We ran DFT-HSE06 on tetragonal Sn₃Ge₃Se₅Te [No. 99] (-0.8% biaxial strain parallel to (001)) and found that its theoretical direct band gap is 0.512 eV, its E(ε) − E(0) is 1.704 meV per atom and its half-trace of the in-plane stress tensor (compression negative) is -1.213 GPa.
We ran AM05 on monoclinic strontium lead oxide Sr₂Pb₃O₈ [No. 12] and found that its E_f is -1.65 eV/atom.
When Sm6O6TeS2 [P-31m] is calculated with DFT-HSE06, the theoretical band-gap energy is 1.45 eV.
When tetragonal Sc-Ir-Ga compound Sc₅IrGa₂ [No. 139] is calculated with optB88-vdW, the electronic density of states near the Fermi level (within about 0.2 eV) is 0.986 states/eV per atom.